DFT results

amorphous oxide of In and Zn in the atomic ratio 1:5, O atom (neighbours Zn at 2.00 Å (which has 4 O), Zn at 2.00 Å (3 O), Zn at 2.14 Å (4 O), In at 2.22 Å (6 O); 3.25 Å from the defect) at an O vacancy (charge 0; the missing O was bonded to 4 Zn; nearest metals Zn at 1.6 Å, Zn at 1.8 Å, Zn at 1.8 Å, Zn at 2.2 Å and Zn at 2.7 Å), 1 eV broadening, energy scale calibrated to ZnO's measured peak | r²SCAN with a full core hole (remark: not checked against measurements; a learned potential made the glass; it may ionize in a larger cell) | peak cross-section of the O K-edge absorption (1st of 3 peaks): 0.89 Mb | peak cross-section of the O K-edge absorption (2nd of 3 peaks): 0.85 Mb | peak cross-section of the O K-edge absorption (3rd of 3 peaks): 0.55 Mb